DFT results

According to PBEsol, charge-compensated Sc-doped HfO2, space group Pbcn (No. 60), 6.25% cation-site doping, 1.56% of O sites vacant (lattice-matched to the polar phase's (001) plane under -1% biaxial strain, own minimum-energy orientation, cation disorder from a single Hf30Sc2O63 SQS) (remark: not checked against measurements) has a calculated electronic band gap (counting any defect levels) of 3.95 eV.
According to PBEsol, BaZrO3 perovskite with 2 Sc on Zr sites and 1 oxygen vacancy per 8 f.u. (most stable configuration found, relaxed to zero stress, Amm2 symmetry) (remark: not checked against measurements; its symmetry isn't settled) has a lowest Γ-point optical phonon frequency (39-atom cell, no LO-TO splitting) of 27 cm⁻¹ and a frequency of the highest zone-center optical mode (39 atoms per cell, no LO/TO splitting) of 788 cm⁻¹.
At the RPBE//rev-vdW-DF2 level, bond cleavage in BH3* to yield BH2* and H* on Rh(211) with an acetylacetonate adlayer of 1.7 ligands nm⁻² (1.78 nm² cell, acac: acetylacetonate) (remark: any barrier to entering the layer is left out) shows an apparent activation energy relative to the gas-phase reactant of -1.86 eV.
According to HSE06, the Zn-Zn pair (Zn_Al–Zn_Al) in α-Al2O3 (charge 0, spin 1, about Ci symmetry, nucleus: Zn with 6 O at 1.91 to 2.16 Å, part of the defect, 1.98 Å from the atom with the most spin, mean of 2 alike) (remark: HSE06, which gave the structure, may spread the hole too far; the sign means little, as η is near 1) has a zinc-67 nuclear quadrupole coupling constant (NQCC) of -14.2 MHz and a η of 0.98.
According to BEEF-vdW on rescaled rev-vdW-DF2 geometries, Rh in place of one Si atom 1.4 Å below the Si-terminated MnP-type RhSi(011) surface (axes b < a < c) (remark: the same calculation in rev-vdW-DF2 missed its lab check on pure metals) has a Rh_Si defect formation energy with chemical potentials from solid Rh and solid Si of 2.75 eV and a segregation energy ΔE_seg referenced to a like site 4.2 Å beneath the surface (negative values favour this site) of -0.40 eV.
According to ωB97M-V/C-PCM//B3LYP-D4, the aqueous cleavage of the Si-C bond of Si(OH)2-CH2 in the ring Si(OH)2CH2(SiH2CH2)2 (a cluster model of SiC or SiCO) by HF2⁻ (3 further explicit waters, etchant at 1 mol/L, associative path) (remark: this method missed its lab check; the change with temperature is unreliable) has a common logarithm of the transition-state theory (TST) rate per bond per second in 1 molar etchant at 80 °C of -11.0.
According to optB88-vdW//rev-vdW-DF2, Al(CH3O)(CH3)2 on Al-terminated ZrAl3(110) with the ZrAl₃-type (D0₂₃) structure (remark: the same calculation in rev-vdW-DF2 missed its lab check; some starts fell apart, so it may be short-lived) has a binding energy to the surface (negative if bound) of -1.94 eV and an E_f (vs. Al(s), CH4(g), H2O(g), H2(g)) of -0.54 eV.
At the HSE06 level, the Ga-Ga pair (Ga_Ge–Ga_Ge) in rutile GeO2 (most stable configuration of each charge state) (remark: the supercell may bias an open shell's anisotropy; not checked against measurements) shows a change in defect formation energy at -1.5% volumetric strain under hydrostatic deformation, charge state 0 of 174 meV, a change in defect formation energy at +1.5% volumetric strain under hydrostatic deformation, charge state 0 of -171 meV, a change in defect formation energy at -2% biaxial strain in the (001) plane for charge state 0 of 263 meV, a change in defect formation energy at +2% biaxial strain in the (001) plane for charge state 0 of -219 meV, a ΔE^f (q = 0, σ ∥ [100], ε = -1%) of 31 meV and a ΔE^f (q = 0, σ ∥ [100], ε = +1%) of -35 meV.
At the HSE06 on r²SCAN geometries level, an O atom (bonded to 2 In and 2 Zn; 3.09 Å from the defect) at an O vacancy holding one H (charge -1; as H on metal; the missing O was bonded to 2 In and 1 Ga; nearest metals In at 2.0 Å, In at 2.1 Å, Ga at 2.1 Å, Zn at 2.7 Å and Zn at 3.2 Å) in amorphous indium gallium zinc oxide with an atomic ratio of In:Ga:Zn = 2:1:1 (remark: such values missed their lab check; a learned potential made the glass; it may ionize in a larger cell; metals trap two of the electrons, and in HSE06 such forms are almost never as stable as charge +1; the sign means little, as η is near 1) shows a ¹⁷O quadrupole coupling C_Q (eQV_zz/h) of -1.31 MHz.
According to ωB97X-D3(BJ), an intermediate in the gas-phase ligand-exchange reaction RhCl3 + GeH4 → RhHCl2 + GeH3Cl (2S+1 = 1, sole reacting bonds present: Rh–Cl (reactant side), Rh–H (product side)) has a distance between the Ge and Cl atoms that become bonded in the reaction of 2.77 Å and a Mayer bond order (MBO) of the Ge–Cl bond created during the reaction of 0.19.
According to DD-PBE0 on HSE06 geometries, C on O's site next to Fe on Ga's site in beta-Ga2O3 (C2/m) (charge +3, spin 2, on the Ga site with 6 O at a mean 2.00 Å and the O site with 3 Ga at a mean 1.87 Å, about Cs symmetry, nucleus: O with 3 Ga at 1.93 to 2.03 Å and 1 Fe at 1.97 Å, 1.97 Å from the atom with the most spin, mean of 2 alike) (remark: the sign means little, as η is near 1) has an electric quadrupole interaction constant eQV_zz/h of O-17 of -1.68 MHz.
According to HISS, an interstitial H atom near the interface of a Si2N2O layer on Si(001) (distance to interface 2 = 4.5 Å, in a-Si2N2O, CN(N) = 1 at q = +1, CN(N) = 1 at q = -1) (remark: one site in one model; shallow levels aren't counted; its depth differs with its charge) has a thermodynamically stable charge state across the entire band gap of Si of 1 e.